First-principles data

## Sc4CSb2 (I4/mmm), Bi substituting for Sb, 1 in 10
BEEF-vdW results
DOS near E_F (about ±0.4 eV): 0.768 states/eV per atom

## TaMo4S10 (Cm), neutral S vacancy (site 6 of 10), 30-atom supercell
GFN1-xTB (tight binding) results
DOS near E_F (about ±0.4 eV): 0.397 states/eV per atom